| crystal | system | method | remark | result |
|---|---|---|---|---|
| amorphous SiO₂ with 4.1 OH/nm² | reaction O-H* + MoO2Cl2 → O-MoO2Cl* + HCl at a full inhibitor layer of 1,2,4-triazole (bound by triazole + OH* → C2H2N3* + H2O; 3.4 per nm²), less one molecule per cell,, surface cell area 1.45 nm² | optB88-vdW//r2SCAN+rVV10 | not checked against measurements; one patch of a glass that a learned potential made; the slab has a lower form | ΔETS (vs. separated reactants) -0.22 eV; activation energy from the adsorbed state 0.87 eV; overall energy change of reaction from isolated reactants to isolated products 0.03 eV |
| bare Ru(0001) | reaction Hf(NMe2)4 → C8H23HfN4* + H* (by C-H scission; Hf(NMe2)4 = tetrakis(dimethylamido)hafnium) at a full inhibitor layer of benzotriazole (bound by benzotriazole → C6H5N3*; 1.9 per nm²), 1.57 nm² cell | optB88-vdW//r2SCAN+rVV10 | not checked against measurements | ΔETS (vs. separated reactants) -0.53 eV; activation energy from the adsorbed state 0.77 eV; ETS(inhibited) − ETS(uninhibited), each at its best site 2.20 eV; reaction energy with the products still adsorbed, referenced to the separated reactants -1.00 eV |